DFT results

Compound, Symmetry, Method, Theoretical band gap [eV]
ZrPtSe₂Te₂, Cm, r²SCAN+rVV10, 0.0